r2SCAN gives the (201) surface plane of RuZr₆O (P-1, No. 2) an E_surf of 1.75 J m⁻². r2SCAN+rVV10 gives the (201) surface plane of PtTa₂Se₇ (C2/m, No. 12) an E_surf of 0.29 J m⁻². r2SCAN predicts that the (111) surface of AgMnS2 (I-42d) has an E_surf of 0.50 J m⁻². r2SCAN predicts that the (121) surface plane of La₃BN (Pnma, No. 62) has an E_surf of 0.75 J m⁻². r2SCAN gives the (111) surface plane of KSbO3-type Ru₃Bi₃O₁₁ an E_surf of 1.07 J m⁻². r2SCAN+rVV10 predicts that the (001) surface plane of Al₂GaInSb₄ (I-42m, No. 121) has an E_surf of 0.86 J m⁻². r2SCAN+rVV10 predicts that the (001) surface plane of PtRbCs₅Te₂ (Pm, No. 6) has an E_surf of 0.27 J m⁻². r2SCAN gives the (110) surface plane of AlLi₃As₂ (Cmce, No. 64) an E_surf of 0.68 J m⁻².